{"formula": "NaLi2Bi", "sg": "Fm-3m", "xc": "r2SCAN", "λ (r2SCAN, electron doping of 0.1 e/atom)": 0.45, "r2SCAN logarithmically averaged phonon energy ħω_log with 0.1 added electrons per atom [meV]": 11.9, "anisotropic T_c at a doping of 0.1 electrons per atom (r2SCAN) [K]": 1.3, "superconducting critical temperature T_c with 0.1 added electrons per atom in r2SCAN [K]": 0.8}
{"formula": "GaAl2P3", "sg": "Cc", "xc": "r2SCAN", "λ (r2SCAN, electron doping of 0.1 e/atom)": 0.38, "r2SCAN logarithmically averaged phonon energy ħω_log with 0.1 added electrons per atom [meV]": 20.3, "anisotropic T_c at a doping of 0.1 electrons per atom (r2SCAN) [K]": 0.6, "superconducting critical temperature T_c with 0.1 added electrons per atom in r2SCAN [K]": 0.6}
{"formula": "CdI2-type germanium(IV) sulfide", "xc": "r2SCAN", "λ (r2SCAN, electron doping of 0.1 e/atom)": 0.56, "r2SCAN logarithmically averaged phonon energy ħω_log with 0.1 added electrons per atom [meV]": 21.3, "anisotropic T_c at a doping of 0.1 electrons per atom (r2SCAN) [K]": 4.0, "superconducting critical temperature T_c with 0.1 added electrons per atom in r2SCAN [K]": 4.0}
{"formula": "berndtite (tin(IV) sulfide)", "sg": "P-3m1", "xc": "r2SCAN", "λ (r2SCAN, electron doping of 0.1 e/atom)": 1.16, "r2SCAN logarithmically averaged phonon energy ħω_log with 0.1 added electrons per atom [meV]": 17.5, "anisotropic T_c at a doping of 0.1 electrons per atom (r2SCAN) [K]": 19.2, "superconducting critical temperature T_c with 0.1 added electrons per atom in r2SCAN [K]": 18.9}
{"formula": "MgCd2Te3", "sg": "Cc", "xc": "r2SCAN", "remark": "the doped crystal may be unstable", "λ (r2SCAN, electron doping of 0.1 e/atom)": 0.84, "r2SCAN logarithmically averaged phonon energy ħω_log with 0.1 added electrons per atom [meV]": 3.9, "anisotropic T_c at a doping of 0.1 electrons per atom (r2SCAN) [K]": 2.2, "superconducting critical temperature T_c with 0.1 added electrons per atom in r2SCAN [K]": 2.2}
{"formula": "orthorhombic LaSbTe", "sg": "Pnma", "xc": "r2SCAN", "λ (r2SCAN, electron doping of 0.1 e/atom)": 0.24, "r2SCAN logarithmically averaged phonon energy ħω_log with 0.1 added electrons per atom [meV]": 9.3, "anisotropic T_c at a doping of 0.1 electrons per atom (r2SCAN) [K]": 0.0, "superconducting critical temperature T_c with 0.1 added electrons per atom in r2SCAN [K]": 0.0}
{"formula": "orthorhombic LiCaSb", "sg": "Pnma", "xc": "r2SCAN", "λ (r2SCAN, electron doping of 0.1 e/atom)": 0.23, "r2SCAN logarithmically averaged phonon energy ħω_log with 0.1 added electrons per atom [meV]": 16.7, "anisotropic T_c at a doping of 0.1 electrons per atom (r2SCAN) [K]": 0.0, "superconducting critical temperature T_c with 0.1 added electrons per atom in r2SCAN [K]": 0.0}
{"formula": "CdI2-type SiS2", "sg": "P-3m1", "xc": "r2SCAN", "λ (r2SCAN, electron doping of 0.1 e/atom)": 0.37, "r2SCAN logarithmically averaged phonon energy ħω_log with 0.1 added electrons per atom [meV]": 27.5, "anisotropic T_c at a doping of 0.1 electrons per atom (r2SCAN) [K]": 0.8, "superconducting critical temperature T_c with 0.1 added electrons per atom in r2SCAN [K]": 0.7}